Task: estimate the MS2 result for MgZnSnSiO6 (R3) (remark: doubtful: it includes the strain energy of another functional's geometry).
Answer: E_mix (ref. MgZnSn2O6 and MgZnSi2O6, both R3) 31.25 meV/atom